Q: What does GGA-PBEsol give for LiTaO3 (R-3c) (+2% uniaxial strain along [0001])?
A: The ⟨ε⊥⟩ is -0.572 %.

Q: What does GGA-PBE give for tetragonal ordered Cd0.5Zn0.5Te (P-4m2) (+1.6% axial strain in the [001] direction)?
A: The ⟨ε⊥⟩ is -0.587 %.

Task: estimate the GGA-PBEsol result for Bi2GaInS6 (P-6m2) (+1.5% uniaxial strain along [0001]).
Answer: ⟨ε⊥⟩ -0.550 %

Q: What does GGA-PBEsol give for trigonal CoFeO2 (P3m1) (+0.75% axial strain in the [0001] direction) (remark: doubtful)?
A: The ⟨ε⊥⟩ is -0.296 %.

Task: estimate the LDA result for rhombohedral PtMgSr3O6 (R-3c) (+0.8% axial strain in the [1-100] direction).
Answer: ⟨ε⊥⟩ -0.197 %

Q: What does GGA-PBEsol give for trigonal Mo2W (P-3m1) (+1.2% axial strain in the [0001] direction)?
A: The ⟨ε⊥⟩ is -0.401 %.

Q: What does GGA-PBEsol give for trigonal LuF3 (P-3c1) (+2.4% axial strain in the [0001] direction)?
A: The ⟨ε⊥⟩ is -0.643 %.

Task: estimate the GGA-PBE result for Na2CaOF2 (P4/mmm) (-0.5% uniaxial strain along [001]).
Answer: ⟨ε⊥⟩ 0.136 %

Q: What does GGA-PBE give for trigonal Si3Ge2Sn (P3m1) (-2% axial strain in the [1-100] direction)?
A: The ⟨ε⊥⟩ is 0.465 %.

Q: What does GGA-PBE give for tetragonal MnCoSr2O5 (P4/mmm) (+1.2% axial strain in the [001] direction)?
A: The ⟨ε⊥⟩ is -0.262 %.

Task: estimate the PBE+D3(BJ) result for trigonal SnZrS3Se (P3m1) (+1.5% axial strain in the [1-100] direction).
Answer: ⟨ε⊥⟩ -0.343 %

Q: What does PBE+D3(BJ) give for trigonal PtS2 (P-3m1) (+2% axial strain in the [1-100] direction)?
A: The ⟨ε⊥⟩ is -0.797 %.

Task: estimate the GGA-PBEsol result for rhombohedral ordered ZnS0.8Se0.2 (R3m) (+1% axial strain in the [0001] direction).
Answer: ⟨ε⊥⟩ -0.247 %

Task: estimate the rev-vdW-DF2 result for rhombohedral GeGa2Te4 (R-3m) (-1.5% axial strain in the [0001] direction).
Answer: ⟨ε⊥⟩ 0.288 %

Task: estimate the GGA-PBE result for trigonal Cu3CsS2 (P-3m1) (-1.5% axial strain in the [1-100] direction).
Answer: ⟨ε⊥⟩ 0.557 %

Task: estimate the GGA-PBEsol result for tetragonal SnZrBa2O6 (P4/mmm) (+2% axial strain in the [110] direction).
Answer: ⟨ε⊥⟩ -0.442 %

Q: What does GGA-PBE give for trigonal ordered Mg0.5Zn0.5O (P3m1) (-2.25% axial strain in the [11-20] direction)?
A: The ⟨ε⊥⟩ is 0.768 %.

Task: estimate the GGA-PBEsol result for rhombohedral AgCo (R-3m) (+1.5% axial strain in the [0001] direction).
Answer: ⟨ε⊥⟩ -0.320 %

Q: What does GGA-PBE give for cristobalite-type BPO4 (I-4) (-1% axial strain in the [110] direction)?
A: The ⟨ε⊥⟩ is 0.093 %.

Task: estimate the GGA-PBE result for rhombohedral Ti2Hf2C3N (R3m) (+0.8% axial strain in the [1-100] direction).
Answer: ⟨ε⊥⟩ -0.158 %

Q: What does GGA-PBEsol give for tetragonal Pb4AuRh (I422) (+1.6% axial strain in the [110] direction)?
A: The ⟨ε⊥⟩ is -0.569 %.

Q: What does PBE+D3(BJ) give for trigonal HfTe2 (P-3m1) (+2.4% axial strain in the [0001] direction)?
A: The ⟨ε⊥⟩ is -0.289 %.

Q: What does GGA-PBE give for trigonal ordered In0.5Ga0.5P (P3m1) (-3% axial strain in the [1-100] direction)?
A: The ⟨ε⊥⟩ is 0.754 %.

Task: estimate the GGA-PBEsol result for rhombohedral WZr3HfC5 (R3m) (-3% axial strain in the [11-20] direction).
Answer: ⟨ε⊥⟩ 0.679 %

Q: What does GGA-PBEsol give for rhombohedral Al2B3N5 (R3m) (-1.5% axial strain in the [0001] direction)?
A: The ⟨ε⊥⟩ is 0.225 %.

Task: estimate the GGA-PBE result for tetragonal ZrSrO3 (-1.6% axial strain in the [001] direction).
Answer: ⟨ε⊥⟩ 0.456 %

Task: estimate the GGA-PBE result for trigonal In6PAs4Sb (P3m1) (+2.4% axial strain in the [0001] direction).
Answer: ⟨ε⊥⟩ -0.512 %

Task: estimate the r²SCAN result for stannite Cu2HgSnSe4 (I-42m) (+3% uniaxial strain along [001]).
Answer: ⟨ε⊥⟩ -1.177 %

Task: estimate the GGA-PBE result for tetragonal MoWGe2Si2 (P4mm) (+0.5% axial strain in the [110] direction).
Answer: ⟨ε⊥⟩ -0.072 %

Q: What does rev-vdW-DF2 give for trigonal ScGe2SbTe5 (P3m1) (-0.5% axial strain in the [1-100] direction)?
A: The ⟨ε⊥⟩ is 0.131 %.

Task: estimate the GGA-PBE result for tetragonal ordered Sn0.125Si0.375Ge0.5 (P-4m2) (-0.8% axial strain in the [001] direction).
Answer: ⟨ε⊥⟩ 0.222 %

Q: What does GGA-PBE give for trigonal ordered Ge0.125Si0.875C (P3m1) (+0.75% axial strain in the [0001] direction)?
A: The ⟨ε⊥⟩ is -0.063 %.